crystal, space group, system, method, remark, result
L12 Pd3Fe, -, "Bi_Pd defect, 1 out of 24", DFT-r2SCAN, doubtful, total spin moment per cell 34.9 μ_B
Mg2CaN2, "P-3m1, no. 164", "Ge_N defect, 1 out of 18", DFT-PBEsol, -, total spin moment per cell 0.999 μ_B; largest atomic spin magnetic moment 0.250 μ_B
Ca7CuPt2O12, C2, "Bi substituting for Pt, 1 in 4", Hartree-Fock, -, total spin moment per cell 1 μ_B; largest atomic spin magnetic moment 0.928 μ_B
CuBa2F6, "Cmce, no. 64", "neutral V_F defect (12-fold site), 36-atom supercell", DFT-PBEsol, -, total spin moment per cell 3 μ_B; largest atomic spin magnetic moment 0.586 μ_B
antiferrodistortive TiSrO3, -, "Y_Sr defect, 1 out of 8", r2SCAN+rVV10, doubtful, total spin moment per cell 0.394 μ_B; largest atomic spin magnetic moment 0.041 μ_B
ordered ZnCl1.5Br0.5, "Pmm2, no. 25", "S_Cl defect (site 3 of 3), 1 out of 12", rVV10, -, total spin moment per cell 1 μ_B; largest atomic spin magnetic moment 0.559 μ_B
mullite-type Al4Bi2O9, -, "Zn_Bi defect, 1 out of 4", DFT-PBEsol, -, total spin moment per cell 0.963 μ_B; largest atomic spin magnetic moment 0.153 μ_B
V2CaO6, "C2/m, no. 12", "Sn_V defect, 1 out of 6", LDA+U+SOC, -, total spin moment per cell 0.996 μ_B; largest atomic spin magnetic moment 0.585 μ_B; highest atom-resolved orbital moment m_L in absolute value 0.001 μ_B
WMo2S5Te, P3m1, "As substituting for Te, 1 in 7", rVV10, "doubtful: the moment doesn't fit the electron count, so bands are partly filled on this k-mesh", total spin moment per cell 0.550 μ_B; largest atomic spin magnetic moment 0.035 μ_B
MgBa2H6, "Fm-3m, no. 225", "Sb_Mg defect, 1 out of 8", DFT-PBEsol, -, total spin moment per cell 0.926 μ_B; largest atomic spin magnetic moment 0.063 μ_B
Ni13Ti3, "P-6m2, no. 187", "Co_Ni defect (next to 8 Ni and 4 Ti), 1 out of 39", DFT-PBEsol, doubtful, total spin moment per cell 7.743 μ_B
wolframite-type GaTaO4, P2/c, "Gd substituting for Ta, 1 in 4", PBEsol+SOC, -, total spin moment per cell 4.958 μ_B; largest atomic spin magnetic moment 6.606 μ_B; highest atom-resolved orbital moment m_L in absolute value 0.055 μ_B
MgCN2, "R-3m, no. 166", "Ta_Mg defect, 1 out of 16", DFT-r2SCAN, -, total spin moment per cell 3.001 μ_B; largest atomic spin magnetic moment 1.811 μ_B
AgKF4, "I4/mcm, no. 140", "Cd_Ag defect, 1 out of 4", DFT-PBEsol, -, total spin moment per cell 1 μ_B; largest atomic spin magnetic moment 0.233 μ_B
MnGeCl4, C2/m, "neutral H interstitial, 36-atom cell", rev-vdW-DF2, -, total spin moment per cell 29 μ_B; largest atomic spin magnetic moment 4.338 μ_B
Hf3Al2Sr3O12, "R3, no. 146", "neutral V_Al defect (site 2 of 2), 40-atom supercell", DFT-PBEsol, -, total spin moment per cell 3 μ_B; largest atomic spin magnetic moment 0.471 μ_B